| compound | case | functional | remark | result |
|---|---|---|---|---|
| Si vacancy with added 2 H near the interface of nitrided SiO2 on 4H-SiC(11-20) | interface 1, 2.2 Å inside the 4H-SiC | r2SCAN | one site in one model; a broken-symmetry spin state; the same calculation in HSE06 missed its lab check | 0/-1 trap level above the valence band edge of 4H-SiC 1.11 eV |
| germanium (Ge) | substitutional Na atom (NaGe), charge state -3, off-site Na (interstitial–vacancy-like), free-carrier scattering neglected, defect concentration 1×10²⁰ cm⁻³ | HSE06 (partly with r²SCAN force constants) + T-matrix and Boltzmann transport | the same calculation in r2SCAN missed its lab check on dopants that give free carriers; from a small supercell, whose images affect the defect strongly; rough, as an atom is too loosely held to be harmonic | average mass-only phonon-defect scattering rate at 0.5 THz 0.0048 ns⁻¹; average mass-only phonon-defect scattering rate at 1 THz 0.079 ns⁻¹; average mass-only phonon-defect scattering rate at 1.5 THz 0.46 ns⁻¹; average mass-only phonon-defect scattering rate at 2 THz 2.8 ns⁻¹; average mass-only phonon-defect scattering rate at 3 THz 19 ns⁻¹; average mass-only phonon-defect scattering rate at 4 THz 29 ns⁻¹ |